First-principles data

1. Si2CN4(100) covered by Pd(111): r²SCAN+rVV10 minimum interfacial distance 2.01 angstrom, interface dipole potential -0.30 eV
2. I4/mmm MoSi2(101) on Pnma LaAsTe(001): r²SCAN+rVV10 minimum interfacial distance 2.54 angstrom, interface dipole potential 1.38 eV
3. crystalline HfTiN2 gate electrode on a-Al2O3, with 4.5 interfacial O atoms per nm²: r²SCAN (remark: a learned potential made the glass) vacuum work function of the electrode cleaved from the insulator 5.339 eV
4. I4/mmm BaO2(110) on I4/mmm Sr4As2O(110): r²SCAN+rVV10 with HSE06 band edges band offset VBM(BaO2) − VBM(Sr4As2O) -2.94 eV, band offset CBM(BaO2) − CBM(Sr4As2O) -0.83 eV
5. a-Ta0.6Y0.4O2.1 in contact with GaN: dielectric-dependent PBE0 (remark: a learned potential made the glass) computed dielectric film band gap (Eg) 5.758 eV
6. AlAs(100) on ZnSe(100), fit 2: HSE06 band offset VBM(AlAs) − VBM(ZnSe) 0.18 eV [experimental value: the interface of ZnSe with AlAs: valence band offset 0.4 eV (AlAs's edge is the higher)]
7. Sr0.5Ba0.5HfO3/SrZrO3 heterojunction (substrate: LaIn0.5Y0.5O3(001)): a dielectric-dependent hybrid+SOC (remark: this method failed a lab check: barrier for electrons) band offset CBM(SrZrO3) − CBM(Ba0.5Sr0.5HfO3) -0.198 eV
8. Si(110) on CaTiO3(001): r²SCAN+rVV10 with HSE06 band edges band offset VBM(Si) − VBM(CaTiO3) 2.75 eV, band offset CBM(Si) − CBM(CaTiO3) -0.06 eV
9. ZrGa2 contact on GaN(10-10): r²SCAN interfacial energy γ 1.09 J/m2
10. Ag2ZnSiS4(010) covered by IrO2(110): r²SCAN+rVV10 minimum interfacial distance 1.91 angstrom, interface dipole potential 0.41 eV
11. I-42d SiO2(100) on R3m GeTe(11-20): r²SCAN+rVV10 with HSE06 band edges band offset VBM(SiO2) − VBM(GeTe) -4.73 eV, band offset CBM(SiO2) − CBM(GeTe) 2.39 eV
12. Y3Al gate electrode on a-HfO2: r²SCAN with HSE06 band edges (remark: a learned potential made the glass; doubtful) ΦBp 4.583 eV